DFT results

r2SCAN+rVV10//rev-vdW-DF2 run on reaction Mo(PhEt)* → Mo(cyclo[C(CHCH3)CHCHCHCHCH])* + H* on Mo(110), PhEt: ethylbenzene (remark: the same calculation in rev-vdW-DF2 missed its lab check) finished: activation barrier from the adsorbed reactant = 0.41 eV
PBEsol on r2SCAN+rVV10 geometries run on rutile TiO2 with 1 Ge for Ti in 8 formula units, (110) film clamped to the lattice of MoO2, space group Cm, the ideal rutile cell's axes a ≤ b (remark: not checked against measurements; for one orientation of the dopants) finished: mean Born effective charge of O along a = -2.60 e, mean Born effective charge of O along b = -2.60 e, mean Born effective charge of O along c = -3.46 e
LDA on r2SCAN+rVV10 geometries run on m-HfO2 (010) slab in vacuum (P21/c, 6 cation layers), double-sided NH3 adsorption, 1 per side per 26 Å² cell (remark: not checked against measurements; sensitive to the arrangement of H) finished: magnitude of the difference between its faces' vacuum levels = 0.01 eV
scalar-relativistic MP2 run on free pair of neutral lithium and rhodium atoms, lowest state found, impact parameter b = 0, vs. Ecm (remark: not checked against measurements) finished: distance of closest approach (at 1000 eV) = 0.321 Å, distance of closest approach (at 3000 eV) = 0.1881 Å
DFT (LDA) run on perovskite SrTiO3/CaZrO3 (111) superlattice, 2 and 2 cation planes in turn, stress-free, space group R3, pseudocubic axes a ≤ b ≤ c (remark: not checked against measurements; omits the quantum motion that keeps real SrTiO3 non-polar) finished: mean polar displacement of Ti along a = 0.099 Å, mean polar displacement of Ti along b = 0.099 Å, mean polar displacement of Ti along c = 0.099 Å
DFT-r2SCAN run on amorphous In-Ga-Zn-O (In:Ga:Zn = 4:2:3), In atom (bonded to 6 O; 3.86 Å from the defect) at an O vacancy holding two H (charge +2; as one H on metal and a hydroxyl; the missing O was bonded to 2 In and 2 Ga; nearest metals Ga at 1.8 Å, Ga at 2.2 Å, In at 2.4 Å, In at 2.5 Å and Zn at 3.5 Å) (remark: not checked against measurements; a learned potential made the glass; without the cell's charged background, about 0.2 eV higher per unit of positive charge; with the core hole its sign may differ) finished: initial-state In 1s binding-energy shift (relative to its element's mean in the defect-free film) = 0.41 eV, initial-state In 1s binding-energy shift (relative to the same atom without the defect) = 0.39 eV
detailed balance with unit sticking on r2SCAN+rVV10//rev-vdW-DF2 run on CH3CH2CH2CH3 adsorbed on Ni/Si-terminated NiSi(010) (axes b < a < c) (remark: the same calculation in rev-vdW-DF2 missed its lab check on binding energies) finished: log10 of the desorption rate constant in s⁻¹ (200 °C) = 11.1, log10 of the desorption rate constant in s⁻¹ (300 °C) = 11.8, log10 of the desorption rate constant in s⁻¹ (400 °C) = 12.3
DFT-r2SCAN run on TiAl (P4/mmm), C trapped at a vacancy of Al, C next to 4 Ti and 1 Al (remark: run without spin, though r2SCAN would give the crystal moments) finished: Bader charge of C = -2.20 e, Bader volume of C = 15.5 Å³
CCSD(T)//PBE0-D3(BJ) run on gas-phase reaction BCl2I → BCl2 + I (remark: not checked against measurements) finished: bond dissociation enthalpy at 298 K = 330.1 kJ/mol
binary-encounter-Bethe (BEB) theory on Hartree-Fock orbitals with an ωB97M-V threshold run on gaseous hmds, name: bis(trimethylsilyl)aminyl radical (remark: not checked against measurements) finished: electron-impact ionization rate coefficient (Maxwellian electrons, kT = 2 eV) = 4e-16 m³/s, electron-impact ionization rate coefficient (Maxwellian electrons, kT = 3 eV) = 3.7e-15 m³/s, electron-impact ionization rate coefficient (Maxwellian electrons, kT = 5 eV) = 2.8e-14 m³/s, electron-impact ionization rate coefficient (Maxwellian electrons, kT = 10 eV) = 1.6e-13 m³/s
ωB97M-V//ωB97X-D3(BJ) run on fragmentation of gas-phase GaH2(NH2)⁺ to NH2⁺ and neutral GaH2 (remark: not checked against measurements) finished: dissociation energy at 0 K = 5.91 eV
r2SCAN+rVV10 run on a parallel bilayer of MoS2 in AbA BcB stacking, at +2% biaxial strain, sites lettered from the bottom, anions in capitals (remark: not checked against measurements) finished: interlayer spacing between the facing atomic planes = 3.079 Å, electrostatic potential step (vacuum above minus below) = -60.2 mV, interlayer shear mode of rigid layers = 21.6 cm-1, interlayer breathing mode of rigid layers = 36.5 cm-1, splitting of the top two valence bands at K = 64 meV, mean electrostatic potential at the upper layer's atoms minus the lower's = -59.3 mV
r2SCAN ΔSCF on HSE06 geometries run on SiO2 on Si(001) under 1.5% biaxial tension, O atom (bonded to 3 Si at 1.75 to 1.92 Å; 2.6 Å from the defect's centre; 1.6 Å into the Si from the interface) at interstitial H (charge +1; 0.4 Å into the amorphous SiO2 from the interface) in a stack (remark: atoms' shifts narrowly missed their lab check; one small model of the interface; includes a wider rearrangement of the stack) finished: core-level O 1s binding-energy shift (relative to the same atom without the defect) = 2.01 eV
r2SCAN-D4//ωB97X-D3(BJ) run on gas-phase oxidative addition Ir(C2H4)Cp + SiH2Cl2 → Ir(SiH2Cl)(C2H4)CpCl (remark: the same calculation in ωB97M-V missed its lab check on transition metals' reaction enthalpies) finished: reaction enthalpy at 298 K = -176.1 kJ/mol
transition-state theory on ωB97M-V//r2SCAN+rVV10 run on amorphous SiO2 with 4.1 OH per nm², reaction O-H* + SiH(NMe2)3 → O-SiH(NMe2)2* + HNMe2 (SiH(NMe2)3 = tris(dimethylamino)silane) at a full inhibitor layer of (dimethylamino)trimethylsilane (bound by SiMe3(NMe2) + H* → SiC3H9* + C2H7N; 2.8 per nm²), less one molecule per cell,, 1.45 nm² cell, gas at 10 Pa (remark: not checked against measurements; a higher saddle may lie on the way; an unconfirmed saddle; one patch of a glass that a learned potential made; the slab has a lower form; with estimated vibrations) finished: Arrhenius activation energy of the reaction from the adsorbed state (250 °C) = 0.93 eV, log10 of the rate constant of the reaction from the adsorbed state in s⁻¹ (250 °C) = 2.3, log10 of the reaction probability per collision (250 °C) = -9.4
r2SCAN+rVV10 run on anatase TiO2 with 3 Ti replaced by Sc plus 1 Sc interstitial per 12 f.u., most stable configuration found, fully relaxed cell, P1 symmetry (remark: not checked against measurements) finished: share of O in the valence band edge = 0.96, share of Ti in the conduction band edge = 0.84, share of O in the conduction band edge = 0.09, share of Sc in the conduction band edge = 0.07
r2SCAN-D4/SMD//B3LYP-D4 run on aqueous oxidation of the Si-Si bond of Si(OH)-Si at a corner of a ten-atom cage cut from silicon and capped with H, as on a (111) face (a cluster model of silicon) by H2O2, microsolvated by 3 additional H2O, c(etchant) = 1 mol/L, oxidation in multiple steps (remark: this method missed its lab check; the change with temperature is unreliable) finished: log10 of the Eyring rate per bond in s⁻¹ (80 °C, 1 mol/L of etchant) = 0.3
transition-state theory on rev-vdW-DF2//r2SCAN+rVV10 run on hydroxylated monoclinic ZrO2(-111), with 4.5 bridging OH per nm², reaction O-H* + Hf(MeCp)2Me(OMe) → O-Hf(MeCp)2(OMe)* + CH4 (Hf(MeCp)2Me(OMe) = methoxo(methyl)bis(methylcyclopentadienyl)hafnium), 1.33 nm² cell, gas at 10 Pa (remark: this method missed its lab check on sticking probabilities; includes a rearrangement of the surface; other bonds change too; with estimated vibrations) finished: log10 of the net rate per site in s⁻¹, ignoring competing reactions (150 °C) = 3.0, log10 of the net rate per site in s⁻¹, ignoring competing reactions (250 °C) = 1.6, log10 of the net rate per site in s⁻¹, ignoring competing reactions (350 °C) = 0.7, log10 of the net rate per site in s⁻¹, ignoring competing reactions (450 °C) = 0.0
transition-state theory on rev-vdW-DF2//r2SCAN+rVV10 run on NH2/NH-terminated amorphous Si3N4 (4.3 NH2/nm², 4.3 NH/nm²), reaction N-H* + MoCl5 → N-MoCl4* + HCl at a full inhibitor layer of butylamine (bound by BuNH2 → C4H11N*; 1.7 per nm²), less one molecule per cell,, surface cell area 1.16 nm², p = 10 Pa (remark: not checked against measurements; its edge-sharing tetrahedra may be unusually reactive; one patch of a glass that a learned potential made; the separated products may be too high; the slab has a lower form; with estimated vibrations) finished: Arrhenius activation energy of desorption of the gaseous product (400 °C) = 0.75 eV, log10 of the rate constant of desorption of the gaseous product in s⁻¹ (400 °C) = 10.4
RPBE on rescaled PBEsol geometries run on Cu (copper) (Fm-3m), H adatom on the (111) surface, H adsorbed in a threefold fcc hollow at the close-packed B step (triangular microfacet), coordinated to 2 edge and 1 terrace Cu, one adsorbate every 7.6 Å along the step, unreconstructed stepped (332) with 11.7 Å wide terraces (remark: not checked against measurements; sensitive to the k-mesh) finished: energy relative to its best terrace site = -0.07 eV
DFT-PBEsol run on (Zn, Hf)-codoped w-AlN with Zn on 8.33% and Hf on 8.33% of cation sites, (0001) film, -2% biaxial strain, one Al40Zn4Hf4N48 SQS, single-domain (remark: not checked against measurements) finished: elastic constant C11 = 365 GPa, elastic constant C12 = 163 GPa, elastic constant C13 = 121 GPa, elastic constant C33 = 348 GPa, elastic constant C44 = 87 GPa
r2SCAN+rVV10 run on wurtzite AlN with In on 33.3% of the cation sites, (0001) film at -3% biaxial strain, one quasi-random Al32In16N48 cell, uniform polarization reversal through the layered hexagonal structure finished: volume per cation site (at the transition state) = 24.53 Å³, c/a ratio (at the transition state) = 1.822, calculated band gap (at the transition state) = 1.61 eV
DFT-r2SCAN run on InP (indium phosphide) (F-43m), (110) biaxial tension, equal in-plane strains, zero out-of-plane normal stress finished: stiffness of the softest long-wavelength acoustic wave (at 14% biaxial strain) = 8.3 GPa
binary-encounter-Bethe (BEB) theory on Hartree-Fock orbitals with an ωB97M-V threshold run on gaseous EtCOMe, name: 2-butanone (remark: not checked against measurements) finished: total electron-impact ionization cross section at 10 eV = 0.0458 Å², total electron-impact ionization cross section at 12 eV = 0.255 Å², total electron-impact ionization cross section at 15 eV = 0.834 Å², total electron-impact ionization cross section at 20 eV = 2.99 Å², total electron-impact ionization cross section at 30 eV = 6.70 Å², total electron-impact ionization cross section at 50 eV = 10.1 Å²
r2SCAN+rVV10//rev-vdW-DF2 run on SiF3N(CH3)2* → N(CH3)2* + SiF3* on Ni-terminated δ-Ni2Si(100) (b < a < c) (remark: the same calculation in rev-vdW-DF2 missed its lab check; DFT didn't follow the whole path) finished: activation barrier from the adsorbed reactant = 0.99 eV, energy of the transition state relative to the gas-phase reactant = -0.37 eV
LC-ωPBE-D3(BJ)/SMD//B3LYP-D4 run on aqueous reaction SiF3-OSi(NH2)3 + H3O⁺ (acid hydrolysis of the Si-O bond, silicon oxynitride cluster model), associative pathway, 3 additional explicit waters, etchant concentration 1 mol/L (remark: this method missed its lab check; no saddle was found, so a constrained structure stands in for it) finished: Gibbs energy of the first transition state relative to the separated reactants (Si-O forms, 25 °C) = 4.0 kJ/mol
transition-state theory on r2SCAN+rVV10 (no better than guessing on published processes) run on bare Cu(111) versus amorphous SiO2 with 4.1 OH per nm², initial uptake of HfI4 after the inhibitor acetic acid (100 Pa; a layer with a one-molecule gap in each cell wherever it stays), precursor at 10 Pa (remark: this method missed its lab check on sticking probabilities; first steps on ideal surfaces, not a film's selectivity; one patch of a glass that a learned potential made; the reference surface relaxed to a lower form; the slab has a lower form; this approach missed its lab check on selectivity; uptake on Cu(111) is rough; uptake on SiO2 may be too high) finished: log10 of the uptake rate on Cu(111) over that on SiO2 (150 °C) = -3.4, log10 of the uptake rate on Cu(111) over that on SiO2 (250 °C) = -3.4
optB88-vdW//rev-vdW-DF2 run on Al(N(CH3)2)2(dmap) adsorbed on Al/Ni-terminated NiAl(110), dmap: 1-dimethylamino-2-propoxide (remark: the same calculation in rev-vdW-DF2 missed its lab check on binding energies) finished: harmonic free energy of adsorption at 10 Pa (200 °C) = -0.96 eV, harmonic free energy of adsorption at 10 Pa (300 °C) = -0.62 eV, harmonic free energy of adsorption at 10 Pa (400 °C) = -0.28 eV
LAK + Landauer transport run on asymmetric 27.8° grain boundary (2 -8 7)/(-10 4 1) (Σ13) in CsCl-type RhAl (remark: the same calculation in r2SCAN missed its lab check on pure metals' clean boundaries; a lower structure may exist; a form of nearly equal energy has another resistance) finished: specific resistance = 3.86 fΩ m², mean electron reflection probability (incident from the (2 -8 7) grain) = 60.3 %, mean electron reflection probability (incident from the (-10 4 1) grain) = 63.0 %, Landauer conductance per area = 0.1598 ×10¹⁵ S/m²
DFT-r2SCAN run on Cl at the coincidence interface between Rh(111) and bcc Ta(110), ground-state site, 1 solute atom / 0.75 nm², 6:5 surface-cell match, in-plane rotation 19.5°, strain in Ta -0.4% and -2.4% (remark: an idealized interface, with no sites tried inside the Ta) finished: shortest Cl-Rh distance from the solute = 2.30 Å, shortest Cl-Ta distance from the solute = 2.43 Å, Bader charge of the Cl solute = -0.58 e, Voronoi volume of the Cl solute = 14.5 Å³
LAK on r2SCAN geometries run on a-InGaZnO4 (cooling rate 270 K/ps), O atom (bonded to 2 In and 1 Ga; 2.67 Å from the defect) at interstitial H (charge -1; as a hydroxyl; nearest metals Ga at 2.3 Å, Ga at 2.8 Å, In at 3.3 Å, In at 3.3 Å and In at 3.6 Å) (remark: such values missed their lab check; a learned potential made the glass; metals trap two of the electrons, and in HSE06 such forms are almost never as stable as charge +1) finished: quadrupole coupling C_Q of ¹⁷O = 2.38 MHz
rev-vdW-DF2 run on CH3C(CH3)C(CH3)CH3 adsorbed on the Ru(0001) surface (remark: this method missed its lab check) finished: adsorption energy (negative if bound) = -1.19 eV, formation energy (against CH4(g) and H2(g)) = 3.29 eV